Formula & Space group & Case & Method & Remark & Result \\
\hline
SrIrIn2 & Cmcm & (001) surface, 16.1 Å film & DFT-LDA & - & density of states within about 0.2 eV of the Fermi level 0.539 states/eV per atom \\
rhombohedral Co₃Zn & No. 166 & (101̄0) slab, slab thickness = 5.1 Å & hybrid DFT (HSE06) & - & density of states within about 0.2 eV of the Fermi level 0.238 states/eV per atom; spin polarisation near the Fermi level 21.57 %; largest spin moment on one atom 2.154 μB \\
orthorhombic CaPtZn₃ & No. 63 & (110) slab, slab thickness = 5.1 Å & DFT (PBEsol) & doubtful & density of states within about 0.2 eV of the Fermi level 0.446 states/eV per atom \\
orthorhombic Ti₃Ru & No. 63 & (010) slab, slab thickness = 17.7 Å & hybrid DFT (HSE06) & - & density of states within about 0.2 eV of the Fermi level 0.605 states/eV per atom \\
tetragonal Co₂Pd₂Ni & No. 107 & (110) slab, slab thickness = 5.5 Å & HSEsol & - & density of states within about 0.2 eV of the Fermi level 0.238 states/eV per atom; spin polarisation near the Fermi level 5.02 %; largest spin moment on one atom 2.315 μB \\
hexagonal Ti₆MnP₂ & No. 189 & - & DFT (PBEsol) & - & density of states within about 0.2 eV of the Fermi level 1.137 states/eV per atom; shear modulus (Hill average) 73.43 GPa; Young's modulus (Hill average) 191.2 GPa; elastic constant C11 263.7 GPa; elastic constant C12 122.9 GPa; elastic constant C13 117.7 GPa \\
monoclinic Sc₅ZrP₆ & No. 12 & (010) slab, slab thickness = 16.7 Å & vdW-DF-cx & - & density of states within about 0.2 eV of the Fermi level 0.233 states/eV per atom \\
C40 TiSi₂ & No. 180 & (112̄0) slab, slab thickness = 6.2 Å & HISS & - & density of states within about 0.2 eV of the Fermi level 0.389 states/eV per atom \\
α-RuI₃ & No. 148 & two-dimensional crystal, number of layers: 2 & r²SCAN+rVV10 & - & density of states within about 0.2 eV of the Fermi level 1.035 states/eV per atom \\
tetragonal YCo₂Ga₂ & No. 139 & - & hybrid DFT (HSE06) & - & density of states within about 0.2 eV of the Fermi level 0.412 states/eV per atom \\
Ca3Ag2Zn & Cmmm & (100) surface, 12.8 Å film & rev-vdW-DF2 & - & density of states within about 0.2 eV of the Fermi level 0.826 states/eV per atom \\
Zr3As2 & Pnma & (001) surface, 10.1 Å film & DFT (PBEsol) & - & density of states within about 0.2 eV of the Fermi level 0.821 states/eV per atom \\
orthorhombic AgCu₆ & No. 71 & (010) slab, slab thickness = 8.7 Å & vdW-DF3-opt1 & - & density of states within about 0.2 eV of the Fermi level 0.289 states/eV per atom \\
tetragonal LaRhNiSnAs & No. 129 & - & hybrid DFT (HSE06) & - & density of states within about 0.2 eV of the Fermi level 0.412 states/eV per atom \\
tetragonal Co₄CuGa₅ & No. 123 & - & r²SCAN+rVV10 & - & density of states within about 0.2 eV of the Fermi level 0.413 states/eV per atom; spin polarisation near the Fermi level 13.65 %; largest spin moment on one atom 0.704 μB \\
MgSc₃In₂ & - & (101̄0) slab, ~9 Å slab cut parallel to {211} of the cubic parent structure, with Pb occupying the outermost In sites & DFT-LDA & - & density of states within about 0.2 eV of the Fermi level 1.103 states/eV per atom \\
BaAu3Ge & - & (100) film, about 12 Å thick (on the ordered crystal's own axes) & rev-vdW-DF2 & - & density of states within about 0.2 eV of the Fermi level 0.419 states/eV per atom \\
tetragonal Ti₅Au₂Al & No. 139 & - & DFT (r2SCAN) & - & density of states within about 0.2 eV of the Fermi level 0.859 states/eV per atom \\
tetragonal Pt₅PdZn₄ & No. 123 & - & DFT (r2SCAN) & - & density of states within about 0.2 eV of the Fermi level 0.380 states/eV per atom \\
tetragonal Sc₂AgGa₂ & No. 127 & (100) slab, slab thickness = 6.7 Å & DFT-LDA & - & density of states within about 0.2 eV of the Fermi level 1.159 states/eV per atom \\
trigonal Rh₂Pt & No. 164 & (0001) slab, slab thickness = 13.2 Å & HSE03+SOC & - & density of states within about 0.2 eV of the Fermi level 1.177 states/eV per atom \\
orthorhombic TiFeSi & No. 62 & (010) slab, slab thickness = 7.7 Å & PBEsol+SOC & - & density of states within about 0.2 eV of the Fermi level 0.814 states/eV per atom; largest spin moment on one atom 1.241 μB; largest orbital moment on one atom, in size 0.041 μB \\
tetragonal Mg₅Zn₄Al₄ & No. 87 & (101) slab, slab thickness = 3.8 Å & DFT (PBEsol) & doubtful & density of states within about 0.2 eV of the Fermi level 0.551 states/eV per atom \\
Sc4Ru2ZnGa & R-3m & - & DFT (PBEsol) & - & density of states within about 0.2 eV of the Fermi level 0.564 states/eV per atom; shear modulus (Hill average) 43.55 GPa; Young's modulus (Hill average) 116.8 GPa; elastic constant C11 189.0 GPa; elastic constant C12 94.39 GPa; elastic constant C13 84.25 GPa \\
SrAl & - & (10-10) film, about 12 Å thick & TM & - & density of states within about 0.2 eV of the Fermi level 0.911 states/eV per atom \\
BaRh₂In₅ & - & (010) slab, ~8 Å thick, indexed on the ordered crystal's axes & DFT (r2SCAN) & - & density of states within about 0.2 eV of the Fermi level 0.584 states/eV per atom \\
tetragonal LaSc₅Zn₄ & No. 123 & (101) slab, slab thickness = 13.1 Å & vdW-DF3-opt2 & - & density of states within about 0.2 eV of the Fermi level 1.273 states/eV per atom \\
Y3Pd3Ag2 & P63/mcm & (10-11) surface, 4.4 Å film & DFT (PBEsol) & - & density of states within about 0.2 eV of the Fermi level 0.594 states/eV per atom \\
tetragonal CuInSn & No. 131 & (101) slab, slab thickness = 3.6 Å & DFT (r2SCAN) & - & density of states within about 0.2 eV of the Fermi level 0.465 states/eV per atom \\
cubic YScIrZn & No. 216 & (110) slab, slab thickness = 7.1 Å & vdW-DF3-opt1 & - & density of states within about 0.2 eV of the Fermi level 0.786 states/eV per atom \\
Zr2NbSe6 & C2/m & sheet, 2 layers & DFT-LDA & - & density of states within about 0.2 eV of the Fermi level 0.391 states/eV per atom \\
hexagonal MgScNi & No. 189 & (101̄0) slab, slab thickness = 6.1 Å & DFT (PBEsol) & - & density of states within about 0.2 eV of the Fermi level 0.881 states/eV per atom \\